Computed values

Within MACE-MPA-0 (machine-learned potential), a neutral Sn vacancy in SnGe3 (Pmm2) (32-atom cell, Sn-rich) is found to have an E_f of 1.6 eV.
Within MACE-MPA-0 (machine-learned potential), neutral Cs_{i} in CsRbH2 (P4/mmm) (32-atom cell, from the pure elements) is found to have an E_f of 2.9 eV.
Neutral O_{i} in Au5Ag (Amm2) (36-atom cell, Ag-rich) was studied in MS-PBEl (remark: doubtful: it includes the strain energy of another functional's geometry), where its E_f equals 1.4 eV.
A neutral Rb vacancy (site 3 of 3) in Rb3BiF6 (R3) (30-atom cell, from the pure elements) was studied in PBEsol, where its E_f equals 4.5 eV.
Within r2SCAN+D3(BJ), neutral Ti_{Al} in Ti2ZnAl (P4/mmm) (32-atom cell, from the pure elements) is found to have an E_f of 1.1 eV.
Within LDA, a neutral B vacancy in Co4B6O13 (I-43m) (46-atom cell, from the pure elements) (remark: not the ground state; doubtful: it includes the strain energy of another functional's geometry) is found to have an E_f of 7.4 eV.
Within HSE06, neutral V_{Sc} in ScPd2Ag (P4/mmm) (32-atom cell, from the pure elements) (remark: doubtful: it includes the strain energy of another functional's geometry) is found to have an E_f of 2.5 eV.
Within HSE06, a neutral Pd vacancy (site 2 of 2) in CrPtPd6 (P4/mmm) (32-atom cell, from the pure elements) (remark: doubtful: it includes the strain energy of another functional's geometry) is found to have an E_f of 1.1 eV.